Calculated properties

Within RPBE//rev-vdW-DF2, PH2_ads → PH_ads + H_ads on silicon-terminated tetragonal MoSi2(112) is found to have a barrier height from the adsorbed reactant to the transition state of 0.78 eV.

a perovskite SrTiO3 supercell of 8 formula units with 1 Ti replaced by W and 1 Sr removed (lowest arrangement found, stress-free, space group R3, pseudocubic axes a ≤ b ≤ c, single domain at 0 K and fixed strain) was studied in PBEsol (remark: the same calculation in r2SCAN+rVV10 missed its lab check; the cell is polar, so this may be a frozen ferroelectric's response; omits the quantum motion that keeps real SrTiO3 non-polar), where its isotropic average of the static dielectric tensor equals 117, its static relative permittivity along the a axis equals 117, its static dielectric constant along b equals 117 and its static εr along c equals 117.

lone Ta atom on a substrate-free pristine 1T-HfSe2 single layer was studied in r2SCAN+rVV10 (remark: not checked against measurements), where its Eb for penetration through the sheet, from the landing site equals 1.50 eV.

RuO3* dissociation to RuO2* + O* on CO/Ru(0001) with 7.9 CO species/nm² (slab cell with a surface area of 1.02 nm²) was studied in harmonic transition-state theory on rev-vdW-DF2 (remark: this method missed its lab check on clean surfaces' barriers; any barrier to entering the layer is left out), where its log10(sr) at 300 °C, with sr the reactive sticking coefficient without blocking by the layer equals 0.0.

the gas-phase dissociation GaMe2(NH2) → GaMe(NH2) + CH3 was studied in CCSD(T)//ωB97X-D3(BJ) (remark: not checked against measurements), where its dissociation energy at 0 K equals 3.31 eV.

the 4-formula-unit SrTiO3 perovskite supercell with 3 Ba substituted for Sr (lowest arrangement found, (110) film at 0% biaxial strain, space group Pm, pseudocubic axes a ≤ b) was studied in r2SCAN+rVV10 (remark: not checked against measurements; for one orientation of the dopants), where its length of lattice vector a equals 3.980 Å, its b-axis lattice constant equals 3.980 Å, its unit-cell edge length c equals 3.978 Å, its V/f.u. equals 63.03 Å³, its avg. ∠M–X–M (X = anion linking MX₆ octahedra) equals 172.9 deg and its largest absolute difference between a cell angle and 90° equals 0.1 deg.

A Zn atom (bonded to 4 O; 1.87 Å from the defect) at an O vacancy (charge +2; the missing O was bonded to 2 Ga and 1 Zn; nearest metals Ga at 1.9 Å, Zn at 1.9 Å, Ga at 2.0 Å, Zn at 3.2 Å and Zn at 3.3 Å) in non-crystalline InGaZnO4 formed by cooling at 3 kelvin per picosecond was studied in HSE06 on r2SCAN geometries (remark: such values missed their lab check; a learned potential made the glass), where its QCC C_Q for Zn-67 equals 20.0 MHz.

Within scalar-relativistic ωB97M-V, a pair of neutral Br and Nb atoms in vacuum (lowest-energy state found, zero impact parameter, as a function of c.m. collision energy) (remark: not checked against measurements) is found to have a minimum interatomic separation R_min in a collision at 1000 eV of 0.630 Å and a minimum interatomic separation R_min in a collision at 3000 eV of 0.4529 Å.

Within LC-ωPBE-D3(BJ)/SMD//B3LYP-D4, aqueous-phase oxidation by peroxyacetic acid of the Si-Si bond in silicon modeled as a SiH2(OH)-SiH2F cluster (microsolvated by 3 additional H2O, c(etchant) = 1 mol/L, oxidation in multiple steps) (remark: this method missed its lab check) is found to have a Gibbs energy change ΔG for forming the prereaction complex from the separated reactants at 25 °C of 12.9 kJ/mol, a ΔG (separated reactants → intermediate, bond uncleaved, T = 25 °C) of 32.6 kJ/mol, a relative Gibbs energy of TS2 at 25 °C (forming Si–O, breaking Si–Si and O–O, separated reactants = 0) of 81.4 kJ/mol and a Gibbs free energy change from the separated reactants to the product complex at 25 °C of -548.7 kJ/mol.

Within r2SCAN, ZrO2, polar orthorhombic phase (Pca21) (ε_biax = -1%, (111) film, monodomain, axes: 1 long, 3 along P (P = 0 in fluorite)) (remark: not checked against measurements) is found to have a piezoelectric tensor element e33 of -1.66 C m⁻², a piezoelectric tensor element e31 of -1.65 C m⁻², a piezoelectric tensor element e32 of -1.93 C m⁻², a piezoelectric tensor element e15 of -0.25 C m⁻² and a piezoelectric tensor element e24 of 0.75 C m⁻².

the reaction Mo((CH3)3CN)2(HN(CH3)2)(N(CH3)2)N* → Mo((CH3)3CN)2(N(CH3)2)N* + HN(CH3)2* on Mo/N-terminated β-Mo2N(001) was studied in rev-vdW-DF2 (remark: this method missed its lab check; only an estimate, as no saddle converged; the top lies below the separated reactants or products), where its barrier height from the adsorbed reactant to the transition state equals -0.04 eV.

Within optB88-vdW on rev-vdW-DF2 geometries, an ordered monolayer of the thiol C8H18S (R-SH → RS* + H*, R = octyl, H* on a surface anion) on adsorbate-free anatase TiO2(101) (packing density 3.45 molecules/nm², 2 per supercell) (remark: not checked against measurements; protons moved, so the layer isn't quite the equation's product) is found to have a reaction energy per molecule relative to the uncoated surface and gas-phase molecules (negative = favorable) of -1.69 eV.